{"compound": "bare TiN(100) compared with a-Si3N4 terminated by 4.3 NH2 and 4.3 NH groups per nm²", "system": "initial uptake of (2,4-dimethylpentadienyl)(ethylcyclopentadienyl)ruthenium after the inhibitor acetylacetone (enol) (100 Pa; a full layer wherever it stays), precursor pressure at the surface 10 Pa", "method": "transition-state theory on r2SCAN+rVV10 (no better than guessing on published processes)", "remark": "this method missed its lab check on sticking probabilities; first steps on ideal surfaces, not a film's selectivity; one patch of a glass that a learned potential made; the limits are for a further step that takes 1 s or no time; the slab has a lower form; this approach missed its lab check on selectivity; uptake on Si3N4 may be too low; uptake on TiN(100) is rough", "lower-bound log₁₀ uptake-rate ratio, TiN(100)/Si3N4, at 150 °C": -52.7, "upper limit of lg(R_TiN(100)/R_Si3N4) at T = 150 °C": -45.0}